1. BFN [P4/mmm]: MACE-MPA-0 (machine-learned potential) lowest ω_opt(Γ) (< 0 if imaginary) -112.9 cm⁻¹